First-principles data

r2SCAN meta-GGA run on amorphous InGaZnO4 (cooled at 270 K/ps), O vacancy (charge 0) (remark: not checked against measurements; a learned potential made the glass; with the core hole its sign may differ; some sites may ionize in a larger cell; some sites aren't minima in HSE06; some sites include a lasting rearrangement of the glass) finished: O 1s core-level shift ΔEB in the initial-state approximation, averaged over all O within 4 Å of the defect and referenced to those atoms without the defect (mean value for 32 sites) = 0.02 eV, minimum over 32 defect sites of the mean initial-state O 1s core-level binding-energy shift of O atoms within 4 Å of the defect, relative to the same atoms without the defect = -0.35 eV, maximum over 32 defect sites of the mean initial-state O 1s core-level binding-energy shift of O atoms within 4 Å of the defect, relative to the same atoms without the defect = 0.28 eV, 1σ dispersion of the initial-state O 1s binding energy shift among 32 sites, averaged per site over O within 4 Å of the defect, relative to the same atoms without the defect = 0.13 eV
r2SCAN meta-GGA run on amorphous oxide of In and Ga in the atomic ratio 1:5, O atom (bonded to 1 In and 2 Ga; 3.89 Å from the defect) at interstitial H (charge +1; as a hydroxyl; nearest metals Ga at 2.4 Å, In at 2.6 Å, Ga at 2.7 Å, Ga at 2.9 Å and Ga at 3.0 Å) (remark: not checked against measurements; a learned potential made the glass; without the cell's charged background, about 0.2 eV higher per unit of positive charge; with the core hole its sign may differ) finished: O 1s binding energy shift in the initial-state approximation, relative to the O mean in the pristine film = 0.52 eV, O 1s binding energy shift without final-state effects, relative to the same atom in the absence of the defect = 0.07 eV
r2SCAN meta-GGA run on a-InGaZnO (In:Ga:Zn = 3:1:1), O atom (bonded to 3 In and 1 Ga; 3.65 Å from the defect) at an O vacancy (charge 0; the missing O was bonded to 2 In and 2 Zn; nearest metals Zn at 1.5 Å, In at 1.9 Å, In at 2.3 Å, Zn at 2.3 Å and Zn at 3.5 Å) (remark: not checked against measurements; a learned potential made the glass; it may ionize in a larger cell; with the core hole its sign may differ) finished: O 1s binding energy shift in the initial-state approximation, relative to the O mean in the pristine film = 0.34 eV, O 1s binding energy shift without final-state effects, relative to the same atom in the absence of the defect = -0.18 eV
r2SCAN meta-GGA run on amorphous oxide of Ga and Zn in the atomic ratio 1:2, O atom (bonded to 1 Ga and 2 Zn; 3.97 Å from the defect) at interstitial H (charge +1; as a hydroxyl; nearest metals Zn at 2.4 Å, Zn at 2.5 Å, Zn at 2.6 Å, Zn at 3.2 Å and Zn at 3.2 Å) (remark: not checked against measurements; a learned potential made the glass; without the cell's charged background, about 0.2 eV higher per unit of positive charge; with the core hole its sign may differ) finished: O 1s binding energy shift in the initial-state approximation, relative to the O mean in the pristine film = -0.22 eV, O 1s binding energy shift without final-state effects, relative to the same atom in the absence of the defect = 0.01 eV
r2SCAN meta-GGA run on amorphous In-Ga-Zn oxide (In:Ga:Zn = 1:3:6), O atom (bonded to 2 Ga and 1 Zn; 2.42 Å from the defect) at interstitial H (charge -1; as H on metal; nearest metals Zn at 1.7 Å, Ga at 1.9 Å, Ga at 2.8 Å, In at 2.8 Å and Zn at 2.9 Å) (remark: not checked against measurements; a learned potential made the glass; usually not the lowest form at this charge; without the cell's charged background, about 0.2 eV higher per unit of positive charge; with the core hole its sign may differ) finished: O 1s binding energy shift in the initial-state approximation, relative to the O mean in the pristine film = 0.13 eV, O 1s binding energy shift without final-state effects, relative to the same atom in the absence of the defect = -0.29 eV
r2SCAN meta-GGA run on amorphous oxide of Ga and Zn in the atomic ratio 5:1, O atom (bonded to 3 Ga; 3.02 Å from the defect) at an O vacancy holding two H (charge +2; as one H on metal and a hydroxyl; the missing O was bonded to 3 Ga; nearest metals Ga at 1.8 Å, Ga at 1.8 Å, Ga at 2.5 Å, Ga at 3.3 Å and Ga at 3.4 Å) (remark: not checked against measurements; a learned potential made the glass; without the cell's charged background, about 0.2 eV higher per unit of positive charge; with the core hole its sign may differ) finished: O 1s binding energy shift in the initial-state approximation, relative to the O mean in the pristine film = 0.93 eV, O 1s binding energy shift without final-state effects, relative to the same atom in the absence of the defect = 0.41 eV
r2SCAN meta-GGA run on a-InGaZnO (In:Ga:Zn = 1:3:2), O atom (bonded to 1 In, 1 Ga and 2 Zn; 3.26 Å from the defect) at an O vacancy (charge 0; the missing O was bonded to 2 Ga and 2 Zn; nearest metals Zn at 1.5 Å, Ga at 1.5 Å, Zn at 2.3 Å, Ga at 2.3 Å and Ga at 3.5 Å) (remark: not checked against measurements; a learned potential made the glass; with the core hole its sign may differ) finished: O 1s binding energy shift in the initial-state approximation, relative to the O mean in the pristine film = 0.69 eV, O 1s binding energy shift without final-state effects, relative to the same atom in the absence of the defect = 0.12 eV
r2SCAN meta-GGA run on amorphous Ga-Zn oxide (Ga:Zn = 1:1), O atom (bonded to 2 Ga and 2 Zn; to 2 Ga and 1 Zn without the defect; 2.93 Å from the defect) at an O vacancy holding one H (charge +1; as H on metal; the missing O was bonded to 1 Ga and 2 Zn; nearest metals Zn at 1.6 Å, Zn at 1.9 Å, Ga at 2.8 Å, Ga at 3.2 Å and Ga at 3.4 Å) (remark: not checked against measurements; a learned potential made the glass; includes a lasting rearrangement of the glass; without the cell's charged background, about 0.2 eV higher per unit of positive charge; with the core hole its sign may differ) finished: O 1s binding energy shift in the initial-state approximation, relative to the O mean in the pristine film = 0.14 eV, O 1s binding energy shift without final-state effects, relative to the same atom in the absence of the defect = 0.15 eV
r2SCAN meta-GGA run on a-InGaZnO (In:Ga:Zn = 5:1:3), O atom (bonded to 2 In and 1 Zn; 3.59 Å from the defect) at an O vacancy holding two H (charge +2; as one H on metal and a hydroxyl; the missing O was bonded to 2 In and 2 Zn; nearest metals In at 1.9 Å, Zn at 2.1 Å, Zn at 2.2 Å, In at 2.6 Å and Zn at 3.7 Å) (remark: not checked against measurements; a learned potential made the glass; without the cell's charged background, about 0.2 eV higher per unit of positive charge; with the core hole its sign may differ) finished: O 1s binding energy shift in the initial-state approximation, relative to the O mean in the pristine film = -0.05 eV, O 1s binding energy shift without final-state effects, relative to the same atom in the absence of the defect = 0.06 eV
r2SCAN meta-GGA run on amorphous oxide of In and Zn in the atomic ratio 1:3, O atom (neighbours Zn at 1.87 Å (which has 3 O), Zn at 2.02 Å (4 O), Zn at 2.08 Å (4 O), In at 2.26 Å (5 O); 1.49 Å from the defect) at an O vacancy (charge +2; the missing O was bonded to 1 In and 3 Zn; nearest metals Zn at 2.1 Å, Zn at 2.1 Å, In at 2.5 Å, Zn at 2.8 Å and In at 3.3 Å) (remark: not checked against measurements; a learned potential made the glass; without the cell's charged background, about 0.2 eV higher per unit of positive charge; with the core hole its sign may differ) finished: O 1s binding energy shift in the initial-state approximation, relative to the O mean in the pristine film = 1.10 eV, O 1s binding energy shift without final-state effects, relative to the same atom in the absence of the defect = 0.91 eV
r2SCAN meta-GGA run on amorphous oxide of In and Zn in the atomic ratio 1:1, O atom (bonded to 4 In; 3.01 Å from the defect) at an O vacancy with one H 4.6 Å away (charge -1; as H on metal; the missing O was bonded to 3 In and 1 Zn; the metals nearest to the vacant site are In at 1.7 Å, In at 2.3 Å, In at 2.5 Å, In at 2.5 Å and Zn at 3.5 Å) (remark: not checked against measurements; a learned potential made the glass; it may ionize in a larger cell; metals trap two of the electrons, and in HSE06 such forms are almost never as stable as charge +1; without the cell's charged background, about 0.2 eV higher per unit of positive charge; with the core hole its sign may differ) finished: O 1s binding energy shift in the initial-state approximation, relative to the O mean in the pristine film = 0.29 eV, O 1s binding energy shift without final-state effects, relative to the same atom in the absence of the defect = -0.05 eV
r2SCAN meta-GGA run on a-InGaZnO (In:Ga:Zn = 1:4:1), O atom (bonded to 1 Ga and 2 Zn; 3.83 Å from the defect) at interstitial H (charge +1; as a hydroxyl; nearest metals Ga at 2.4 Å, Ga at 2.4 Å, Zn at 2.4 Å, Ga at 2.8 Å and Zn at 3.1 Å) (remark: not checked against measurements; a learned potential made the glass; without the cell's charged background, about 0.2 eV higher per unit of positive charge; with the core hole its sign may differ) finished: O 1s binding energy shift in the initial-state approximation, relative to the O mean in the pristine film = -0.25 eV, O 1s binding energy shift without final-state effects, relative to the same atom in the absence of the defect = 0.12 eV
r2SCAN meta-GGA run on amorphous oxide of In and Zn in the atomic ratio 2:1, O atom (bonded to 3 In; 3.15 Å from the defect) at an O vacancy (charge +2; the missing O was bonded to 3 In; nearest metals In at 2.0 Å, In at 2.5 Å, In at 3.4 Å, In at 3.5 Å and In at 3.7 Å) (remark: not checked against measurements; a learned potential made the glass; without the cell's charged background, about 0.2 eV higher per unit of positive charge; with the core hole its sign may differ) finished: O 1s binding energy shift in the initial-state approximation, relative to the O mean in the pristine film = -0.49 eV, O 1s binding energy shift without final-state effects, relative to the same atom in the absence of the defect = -0.25 eV
r2SCAN meta-GGA run on amorphous oxide of In and Ga in the atomic ratio 3:1, O atom (of a hydroxyl; neighbours Ga at 1.94 Å (which has 4 O), In at 2.29 Å (5 O), In at 2.35 Å (6 O); H at 0.978 Å; 0.98 Å from the defect) at interstitial H (charge +1; as a hydroxyl; nearest metals Ga at 2.4 Å, In at 2.6 Å, In at 2.7 Å, In at 3.4 Å and In at 3.6 Å) (remark: not checked against measurements; a learned potential made the glass; without the cell's charged background, about 0.2 eV higher per unit of positive charge; with the core hole its sign may differ) finished: O 1s binding energy shift in the initial-state approximation, relative to the O mean in the pristine film = 1.95 eV, O 1s binding energy shift without final-state effects, relative to the same atom in the absence of the defect = 2.19 eV
r2SCAN meta-GGA run on amorphous In2O3, O atom (bonded to 4 In; to 3 In without the defect; 2.72 Å from the defect) at an O vacancy (charge 0; the missing O was bonded to 3 In; nearest metals In at 1.9 Å, In at 2.0 Å, In at 2.3 Å, In at 2.5 Å and In at 3.4 Å) (remark: not checked against measurements; a learned potential made the glass; it may ionize in a larger cell; includes a lasting rearrangement of the glass; with the core hole its sign may differ) finished: O 1s binding energy shift in the initial-state approximation, relative to the O mean in the pristine film = -0.26 eV, O 1s binding energy shift without final-state effects, relative to the same atom in the absence of the defect = -0.47 eV
r2SCAN meta-GGA run on amorphous oxide of In and Zn in the atomic ratio 5:1, O atom (bonded to 4 In; 2.73 Å from the defect) at interstitial H (charge -1; as H on metal; nearest metals In at 1.9 Å, In at 1.9 Å, In at 3.1 Å, In at 3.3 Å and Zn at 3.4 Å) (remark: not checked against measurements; a learned potential made the glass; usually not the lowest form at this charge; without the cell's charged background, about 0.2 eV higher per unit of positive charge; with the core hole its sign may differ) finished: O 1s binding energy shift in the initial-state approximation, relative to the O mean in the pristine film = 0.09 eV, O 1s binding energy shift without final-state effects, relative to the same atom in the absence of the defect = -0.17 eV
r2SCAN meta-GGA run on a-InGaZnO (In:Ga:Zn = 2:1:3), O atom (bonded to 2 In and 2 Zn; 2.97 Å from the defect) at an O vacancy holding one H (charge +1; as H on metal; the missing O was bonded to 4 In; nearest metals In at 2.1 Å, In at 2.2 Å, In at 2.4 Å, In at 2.7 Å and Zn at 3.0 Å) (remark: not checked against measurements; a learned potential made the glass; without the cell's charged background, about 0.2 eV higher per unit of positive charge; with the core hole its sign may differ) finished: O 1s binding energy shift in the initial-state approximation, relative to the O mean in the pristine film = 0.17 eV, O 1s binding energy shift without final-state effects, relative to the same atom in the absence of the defect = 0.12 eV
r2SCAN meta-GGA run on amorphous In-Ga-Zn oxide (In:Ga:Zn = 2:1:2), O atom (bonded to 2 In and 1 Ga; 3.53 Å from the defect) at two interstitial H from a split H2 (charge 0; as one H on metal and a hydroxyl; the metals nearest to either H are In at 1.9 Å, Zn at 2.4 Å, Zn at 2.4 Å, Zn at 2.5 Å and Zn at 2.5 Å) (remark: not checked against measurements; a learned potential made the glass; with the core hole its sign may differ) finished: O 1s binding energy shift in the initial-state approximation, relative to the O mean in the pristine film = -0.53 eV, O 1s binding energy shift without final-state effects, relative to the same atom in the absence of the defect = -0.02 eV
r2SCAN meta-GGA run on amorphous oxide of In and Ga in the atomic ratio 1:2, O atom (bonded to 1 In and 2 Ga; 2.60 Å from the defect) at an O vacancy holding one H (charge -1; as H on metal; the missing O was bonded to 3 Ga; nearest metals Ga at 2.0 Å, Ga at 2.0 Å, Ga at 2.6 Å, In at 3.2 Å and Ga at 3.3 Å) (remark: not checked against measurements; a learned potential made the glass; metals trap two of the electrons, and in HSE06 such forms are almost never as stable as charge +1; without the cell's charged background, about 0.2 eV higher per unit of positive charge; with the core hole its sign may differ) finished: O 1s binding energy shift in the initial-state approximation, relative to the O mean in the pristine film = -0.54 eV, O 1s binding energy shift without final-state effects, relative to the same atom in the absence of the defect = -0.15 eV
r2SCAN meta-GGA run on amorphous oxide of In and Zn in the atomic ratio 1:2, O atom (bonded to 1 In and 2 Zn; 2.94 Å from the defect) at interstitial H (charge +1; as a hydroxyl; nearest metals Zn at 2.2 Å, In at 2.5 Å, In at 2.7 Å, Zn at 2.8 Å and Zn at 2.9 Å) (remark: not checked against measurements; a learned potential made the glass; without the cell's charged background, about 0.2 eV higher per unit of positive charge; with the core hole its sign may differ) finished: O 1s binding energy shift in the initial-state approximation, relative to the O mean in the pristine film = -0.24 eV, O 1s binding energy shift without final-state effects, relative to the same atom in the absence of the defect = 0.13 eV
r2SCAN meta-GGA run on amorphous oxide of In and Ga in the atomic ratio 2:1, O atom (bonded to 2 In and 1 Ga; 2.67 Å from the defect) at an O vacancy (charge 0; the missing O was bonded to 2 In and 2 Ga; nearest metals Ga at 1.6 Å, Ga at 1.7 Å, In at 2.6 Å, In at 2.8 Å and Ga at 3.4 Å) (remark: not checked against measurements; a learned potential made the glass; includes a lasting rearrangement of the glass; with the core hole its sign may differ) finished: O 1s binding energy shift in the initial-state approximation, relative to the O mean in the pristine film = 0.27 eV, O 1s binding energy shift without final-state effects, relative to the same atom in the absence of the defect = 0.26 eV
r2SCAN meta-GGA run on a-InGaZnO (In:Ga:Zn = 1:1:4), O atom (bonded to 2 In and 1 Ga; 3.39 Å from the defect) at interstitial H (charge +1; as a hydroxyl; nearest metals Zn at 2.3 Å, Ga at 2.6 Å, Ga at 2.7 Å, In at 2.9 Å and Zn at 2.9 Å) (remark: not checked against measurements; a learned potential made the glass; without the cell's charged background, about 0.2 eV higher per unit of positive charge; with the core hole its sign may differ) finished: O 1s binding energy shift in the initial-state approximation, relative to the O mean in the pristine film = -0.20 eV, O 1s binding energy shift without final-state effects, relative to the same atom in the absence of the defect = 0.20 eV
r2SCAN meta-GGA run on a-InGaZnO (In:Ga:Zn = 2:3:1), O atom (bonded to 2 In and 1 Ga; 1.71 Å from the defect) at an O vacancy (charge +2; the missing O was bonded to 2 In and 2 Ga; nearest metals Ga at 2.1 Å, In at 2.3 Å, Ga at 2.4 Å, In at 2.7 Å and Ga at 3.3 Å) (remark: not checked against measurements; a learned potential made the glass; without the cell's charged background, about 0.2 eV higher per unit of positive charge; with the core hole its sign may differ) finished: O 1s binding energy shift in the initial-state approximation, relative to the O mean in the pristine film = 0.47 eV, O 1s binding energy shift without final-state effects, relative to the same atom in the absence of the defect = 0.44 eV
r2SCAN meta-GGA run on a-InGaZnO (In:Ga:Zn = 2:1:1), O atom (bonded to 2 In and 1 Ga; 3.54 Å from the defect) at an O vacancy (charge 0; the missing O was bonded to 2 In, 1 Ga and 1 Zn; nearest metals Ga at 2.2 Å, Zn at 2.2 Å, In at 2.3 Å, In at 2.6 Å and In at 3.0 Å) (remark: not checked against measurements; a learned potential made the glass; includes a lasting rearrangement of the glass; with the core hole its sign may differ) finished: O 1s binding energy shift in the initial-state approximation, relative to the O mean in the pristine film = -0.34 eV, O 1s binding energy shift without final-state effects, relative to the same atom in the absence of the defect = 0.29 eV
r2SCAN meta-GGA run on amorphous In-Ga-Zn oxide (In:Ga:Zn = 5:1:6), O atom (bonded to 2 In and 2 Zn; 2.66 Å from the defect) at interstitial H (charge -1; as H on metal; nearest metals Zn at 1.6 Å, In at 2.6 Å, Zn at 2.7 Å, Ga at 3.1 Å and Zn at 3.1 Å) (remark: not checked against measurements; a learned potential made the glass; usually not the lowest form at this charge; includes a lasting rearrangement of the glass; without the cell's charged background, about 0.2 eV higher per unit of positive charge; with the core hole its sign may differ) finished: O 1s binding energy shift in the initial-state approximation, relative to the O mean in the pristine film = -0.27 eV, O 1s binding energy shift without final-state effects, relative to the same atom in the absence of the defect = 0.06 eV
r2SCAN meta-GGA run on amorphous In-Ga oxide (In:Ga = 1:1), O atom (bonded to 3 In; 3.03 Å from the defect) at an O vacancy holding two H (charge 0; as two H on metals; the missing O was bonded to 2 In and 2 Ga; nearest metals Ga at 2.2 Å, Ga at 2.2 Å, In at 2.3 Å, In at 2.8 Å and In at 3.4 Å) (remark: not checked against measurements; a learned potential made the glass; with the core hole its sign may differ) finished: O 1s binding energy shift in the initial-state approximation, relative to the O mean in the pristine film = -0.51 eV, O 1s binding energy shift without final-state effects, relative to the same atom in the absence of the defect = -0.15 eV
r2SCAN meta-GGA run on a-InGaZnO (In:Ga:Zn = 3:2:1), O atom (bonded to 2 In, 1 Ga and 1 Zn; 3.06 Å from the defect) at an O vacancy holding one H (charge -1; as H on metal; the missing O was bonded to 2 In and 2 Ga; nearest metals Ga at 1.6 Å, Ga at 1.7 Å, In at 2.5 Å, In at 2.9 Å and In at 3.5 Å) (remark: not checked against measurements; a learned potential made the glass; metals trap two of the electrons, and in HSE06 such forms are almost never as stable as charge +1; includes a lasting rearrangement of the glass; without the cell's charged background, about 0.2 eV higher per unit of positive charge; with the core hole its sign may differ) finished: O 1s binding energy shift in the initial-state approximation, relative to the O mean in the pristine film = 0.35 eV, O 1s binding energy shift without final-state effects, relative to the same atom in the absence of the defect = 0.35 eV
r2SCAN meta-GGA run on a-InGaZnO (In:Ga:Zn = 10:1:1), O atom (bonded to 3 In; 3.86 Å from the defect) at interstitial H (charge -1; as a hydroxyl; nearest metals Ga at 2.5 Å, In at 2.7 Å, In at 2.9 Å, In at 2.9 Å and In at 2.9 Å) (remark: not checked against measurements; a learned potential made the glass; metals trap two of the electrons, and in HSE06 such forms are almost never as stable as charge +1; without the cell's charged background, about 0.2 eV higher per unit of positive charge; with the core hole its sign may differ) finished: O 1s binding energy shift in the initial-state approximation, relative to the O mean in the pristine film = -0.54 eV, O 1s binding energy shift without final-state effects, relative to the same atom in the absence of the defect = 0.23 eV
r2SCAN meta-GGA run on amorphous Ga2O3, O atom (bonded to 3 Ga; 3.40 Å from the defect) at an O vacancy holding one H (charge -1; as H on metal; the missing O was bonded to 3 Ga; nearest metals Ga at 1.9 Å, Ga at 1.9 Å, Ga at 2.0 Å, Ga at 2.6 Å and Ga at 3.2 Å) (remark: not checked against measurements; a learned potential made the glass; metals trap two of the electrons; without the cell's charged background, about 0.2 eV higher per unit of positive charge; with the core hole its sign may differ) finished: O 1s binding energy shift in the initial-state approximation, relative to the O mean in the pristine film = 0.23 eV, O 1s binding energy shift without final-state effects, relative to the same atom in the absence of the defect = -0.08 eV
r2SCAN meta-GGA run on amorphous oxide of Ga and Zn in the atomic ratio 2:1, O atom (bonded to 2 Ga and 1 Zn; 3.90 Å from the defect) at an O vacancy holding one H (charge +1; as H on metal; the missing O was bonded to 2 Ga and 1 Zn; nearest metals Ga at 1.9 Å, Zn at 2.0 Å, Ga at 2.5 Å, Ga at 2.5 Å and Zn at 3.5 Å) (remark: not checked against measurements; a learned potential made the glass; includes a lasting rearrangement of the glass; without the cell's charged background, about 0.2 eV higher per unit of positive charge; with the core hole its sign may differ) finished: O 1s binding energy shift in the initial-state approximation, relative to the O mean in the pristine film = 0.18 eV, O 1s binding energy shift without final-state effects, relative to the same atom in the absence of the defect = 0.06 eV
r2SCAN meta-GGA run on amorphous In-Ga-Zn oxide (In:Ga:Zn = 4:1:1), O atom (bonded to 3 In and 1 Zn; 3.04 Å from the defect) at interstitial H (charge -1; as H on metal; nearest metals Zn at 1.8 Å, In at 1.8 Å, Zn at 3.2 Å, Ga at 3.4 Å and Ga at 3.7 Å) (remark: not checked against measurements; a learned potential made the glass; usually not the lowest form at this charge; includes a lasting rearrangement of the glass; without the cell's charged background, about 0.2 eV higher per unit of positive charge; with the core hole its sign may differ) finished: O 1s binding energy shift in the initial-state approximation, relative to the O mean in the pristine film = -0.17 eV, O 1s binding energy shift without final-state effects, relative to the same atom in the absence of the defect = -0.06 eV
r2SCAN meta-GGA run on amorphous Ga-Zn oxide (Ga:Zn = 1:5), O atom (of a hydroxyl; neighbours Zn at 1.98 Å (which has 4 O), Zn at 2.02 Å (4 O), Zn at 2.03 Å (4 O); H at 1.008 Å; 1.01 Å from the defect) at interstitial H (charge +1; as a hydroxyl; nearest metals Zn at 2.4 Å, Zn at 2.5 Å, Zn at 2.5 Å, Zn at 2.6 Å and Zn at 2.6 Å) (remark: not checked against measurements; a learned potential made the glass; without the cell's charged background, about 0.2 eV higher per unit of positive charge; with the core hole its sign may differ) finished: O 1s binding energy shift in the initial-state approximation, relative to the O mean in the pristine film = 0.59 eV, O 1s binding energy shift without final-state effects, relative to the same atom in the absence of the defect = 1.51 eV